DFT results

r²SCAN with HSE06 band edges run on CaAgP (P-62m), P interstitial, optimal growth conditions for forming the defect (remark: further charges may be stable) finished: formation energy with Fermi level at valence band top (charge 0) = 2.44 eV, formation energy with Fermi level at valence band top (charge -1) = 2.46 eV
HSE06 run on zircon-type ZrSiO4, O vacancy defect neighboring an O vacancy defect finished: transition level above valence band (-2/-3) = 6.17 eV, transition level below conduction band (-2/-3) = 0.28 eV
r²SCAN with HSE06 band edges run on Ca2Al2O5 (Ima2), F on O's site, site 8c at 0.01 0.75 0.24, in the growth that favours it most finished: formation energy with Fermi level in mid gap = -0.13 eV
HSE06 run on ordered In0.5Ga1.5O3 (Cm), O vacancy defect, crystallographic site 2a located at 0.31, 0, 0.41 (remark: further charges may be stable; The perfect crystal gains by a distortion that a defect or a carrier set off in another calculation, so it is probably unstable at 0 K, and these numbers are for the undistorted form) finished: transition level above valence band (+2/0) = 3.01 eV, transition level below conduction band (+2/0) = 0.34 eV
r2SCAN run on MnB4 (101) (Pnnm), terminated by B over B and Mn finished: moment within spheres of topmost atoms (Mn) = 0.54 μB
r2SCAN run on LaAu2Sn2 (P4/nmm) finished: states at Fermi level with spin-orbit coupling = 0.39 per eV per atom
r2SCAN run on Ca19Ag8N7 (100) (Fm-3m), terminated by Ag4N over 5 Ca finished: surface energy = 0.56 J/m²
r2SCAN run on YNiAl3 (001) (Pnma), terminated by Y over Al finished: surface energy = 1.80 J/m²
r2SCAN run on Pd2US4 (001) (I41/a), terminated by a half-occupied layer of Pd over 2 S finished: empty surface states below conduction bottom = 0.27 eV, tensile surface stress averaged over directions = 0.5 N/m
r²SCAN+rVV10 run on Mg2ScI6 (C2/m) finished: shortest contact between layers = 4.19 Å
HSE06 run on 4H-SiC, interstitial P diffusion, 1- charge state (remark: this method missed its lab check) finished: migration barrier (within the (0 0 1) plane) = 1.41 eV
r²SCAN+rVV10 run on MnSe2 (P-3m1) finished: exfoliation energy = 21.0 meV/Å², exfoliation energy = 78 meV/atom, layer work function = 5.22 eV, layer net moment = 3 μB per formula unit
r²SCAN+rVV10 with HSE06 band edges run on BaAg2SnSe4 (I222), F on Se's site, in the growth that favours it most finished: formation energy with Fermi level in mid gap = 1.58 eV
r²SCAN+rVV10 with HSE06 band edges run on pyrophyllite dehydroxylate (Al2Si4O11), Al interstitial finished: transition level above valence band (+3/+2) = 1.59 eV, transition level below conduction band (+3/+2) = 4.52 eV, transition level above valence band (+2/+1) = 1.93 eV, transition level below conduction band (+2/+1) = 4.19 eV, transition level above valence band (+1/0) = 4.99 eV, transition level below conduction band (+1/0) = 1.13 eV
r²SCAN with HSE06 band edges run on ordered Hf0.5Zr0.5O2 (Cmmm), Cu on the Hf site finished: transition level above valence band (-1/-2) = 1.83 eV, transition level below conduction band (-1/-2) = 3.46 eV, transition level above valence band (-2/-3) = 3.48 eV, transition level below conduction band (-2/-3) = 1.81 eV
HSE06 run on CdSiN2 (101) (I-42d), terminated by a half-occupied layer of N over Cd, from the bulk band edges finished: ionization energy = 5.42 eV
r2SCAN run on MgCd2S3 (110) (Cmc21), terminated by Cd2S2 over MgCdS2, from the bulk band edges finished: electron affinity = 4.20 eV
r²SCAN with HSE06 band edges run on SrAl2S4 (Fddd), Sr vacancy, site 8b at 0.12 0.12 0.62 (remark: further charges may be stable) finished: unpaired electrons (charge +2) = 0.00, unpaired electrons (charge 0) = 0.00, unpaired electrons (charge -1) = 1, unpaired electrons (charge -2) = 0.00
r²SCAN+rVV10 run on 1T-HfSe2 (P-3m1) finished: formation energy = -1.54 eV per atom
PBE0 run on sinoite (Si2N2O), O-on-N antisite defect (remark: some electrons of O_N(-3) may be the host's own) finished: transition level above valence band (-1/-3) = 6.59 eV
r2SCAN run on CaNi5 (10-10) (P6/mmm), terminated by CaNi over Ni and, on the other side, terminated by Ni over 2 Ni finished: mean surface energy = 1.73 J/m², mean tensile surface stress averaged over directions = 1.3 N/m
r²SCAN with HSE06 band edges run on Sr2GaTaO6 (I4/m), Ga on Ta's site, in the growth that favours it most (remark: further charges may be stable) finished: formation energy with Fermi level in mid gap = -0.81 eV
r²SCAN+U run on hexagonal perovskite Ba3Cr2WO9 (10-12), terminated by a half-occupied layer of Ba over BaO2 finished: moment within spheres of topmost atoms (Cr) = 2.18 μB
r²SCAN with HSE06 band edges run on KCaF3 (Pnma), F vacancy defect, Wyckoff 4c, x = 0.47, y = 0.25, z = 0.58, in the chemical potential limit that most favors the defect finished: formation energy with Fermi level at valence band top (charge +1) = -5.86 eV, formation energy with Fermi level at valence band top (charge 0) = 0.99 eV, formation energy with Fermi level at valence band top (charge -1) = 9.43 eV